{"compound": "amorphous HfO2 with 6.7 OH per nm²", "system": "reaction O-H* + MoO2Cl2 → O-MoO2Cl* + HCl at a full inhibitor layer of trimethoxy(propyl)silane (bound by Si(nPr)(OMe)3 + H* → SiC5H13O2* + CH4O; 2.5 per nm²), 1.19 nm² cell, gas at 10 Pa", "method": "transition-state theory on optB88-vdW//r2SCAN+rVV10", "remark": "not checked against measurements; from a constrained structure, not a true saddle; one patch of a glass that a learned potential made; with estimated vibrations", "Arrhenius activation energy of the surface reaction starting from the adsorbed state at 400 °C [eV]": 1.35, "log k (base 10, k in s⁻¹) for the surface reaction from the adsorbed state at 400 °C": 1.7, "lg of the reactive collision probability at the surface at 400 °C": -12.0}